According to PET-OMat-S (machine-learned potential), Tl2MnBr6 (Fm-3m, #225) has an average volume per atom of 31.7 A^3/atom.